DFT results

Calculations on Mg2Cu3Ge2 (space group C2/m) with r2SCAN meta-GGA yield a nearest neighbours (Cu–Ge) of 2.49 Å and a nearest neighbours (Mg–Cu) of 2.77 Å.

With r2SCAN meta-GGA, we obtain for Ac2UNpN6 (space group Fm-3m) a volume of 15.8 Å³ per atom.

With r2SCAN+rVV10, we obtain for Na3PrY2Te6 (space group C2/m) an electron mass (along a) of 0.41 m_e, an electron mass (along b) of 0.42 m_e and an electron mass (normal to the ab plane) of 0.61 m_e.

Calculations on Hf8Zn2C3N3 (space group P-3m1) with r2SCAN meta-GGA yield a states at the Fermi level of 0.29 per eV per atom.

With r2SCAN+rVV10, we obtain for ordered CdSnSb0.5P1.5 (space group C2) a mean electron mass of 0.06 electron masses.

Calculations on Hf2Ni3Si (space group P63/mmc) with r2SCAN meta-GGA yield an energy of formation of -0.66 eV per atom.

With r2SCAN meta-GGA, we obtain for CaSc2Zr3N6 (space group C2/m) an electrons per atom (filled shells, Sc 3d) of 1.5, a band centre from the Fermi level (filled shells, Sc 3d) of -3.81 eV, an electrons per atom (filled shells, Zr 4d) of 2.2, a band centre from the Fermi level (filled shells, Zr 4d) of -4.37 eV, an electrons per atom (filled shells, N 2p) of 4.3 and a band centre from the Fermi level (filled shells, N 2p) of -4.30 eV.

Calculations on CaGeO3 (space group P-1) with r2SCAN meta-GGA yield an electron mass (at 19° from [1−10]) of 0.43 m_e, an electron mass (at 13° from [111]) of 0.47 m_e and an electron mass (at 2° from [10−1]) of 0.48 m_e.

Calculations on RbH4Cl (space group Pmmn) with r2SCAN meta-GGA yield an electrons per atom (filled shells, Rb 4p) of 6.0, a band centre from the valence band top (filled shells, Rb 4p) of -8.75 eV, an electrons per atom (filled shells, H 1s) of 1.0, a band centre from the valence band top (filled shells, H 1s) of -4.70 eV, an electrons per atom (filled shells, Cl 3p) of 5.8 and a band centre from the valence band top (filled shells, Cl 3p) of -0.29 eV.

With r2SCAN meta-GGA, we obtain for Sc3Mn2Ga9 (space group Immm) a volume of 16.6 Å³ per atom.

Calculations on RbPuGeSe3 (space group P21/m) with r2SCAN+rVV10 yield a nearest neighbours (Ge–Se) of 2.44 Å, a nearest neighbours (Pu–Se) of 2.88 Å and a nearest neighbours (Rb–Se) of 3.43 Å.

With r2SCAN meta-GGA, we obtain for CaZnGe2N4 (space group I-4) a bulk over shear modulus of 2.40, a longitudinal sound speed of 6.59 km/s, a transverse sound speed of 3.41 km/s, a mean sound speed of 3.82 km/s, a Debye temperature of 491 K and a minimum lattice thermal conductivity of 1.4 W/(m K).